Simulation summary

formula & system & method & remark & result \\
\hline
Ni_5 supported on β-Si₃N₄ (10-10) with 4.5 NH₂ per nm² and 4.5 NH per nm² & not reacted with the substrate & r²SCAN+rVV10 & this method missed its lab check; an atom lies within the surface; rests on an intact structure that is metastable against reacting with the surface; the flat form isn't level & flat-lying to heaped or upright conversion energy -1.02 eV \\
the product complex of the gas-phase silylation Al(N(CH3)2)3 + Si2H6 → Al(N(CH3)2)2(SiH3) + SiH3N(CH3)2 & singlet & ωB97X-D3(BJ) & - & Si–N distance (bond formed in the reaction) 1.85 Å; MBO of the Si–N bond that forms in the reaction 0.78 \\